DFT results

ordered Zr0.75Ti0.25Zn2 in No. 160, uniaxial strain ε = +1.5% along [0001]
functional: CHGNet 0.3.0 (machine-learned potential)
volume: 16.6 A^3/atom

Co5ScSm4Ge5 in No. 160
functional: PBE
volume: 20.2 A^3/atom

ordered Ge0.75Si0.25 in No. 31, uniaxial strain ε = -0.75% along [001]
functional: MACE-MPA-0 (machine-learned potential)
volume: 22.6 A^3/atom

Mg4As2O9 in No. 165, -3.6% biaxial strain parallel to (0001)
functional: PBE
volume: 9.6 A^3/atom

Si4C3Ge in No. 8, uniaxial strain ε = -2% along [001]
functional: PBEsol
volume: 12.3 A^3/atom

PtVTe4 in No. 10, -2% biaxial strain parallel to (001)
functional: PBE+D3(BJ)
volume: 24.3 A^3/atom

Sr3Hf2PbO9 in P-3m1
functional: SevenNet-0 (machine-learned potential)
volume: 14.7 A^3/atom

SnCuAg2 in No. 25, uniaxial strain ε = +1% along [010]
functional: SevenNet-l3i5 (machine-learned potential)
volume: 17.9 A^3/atom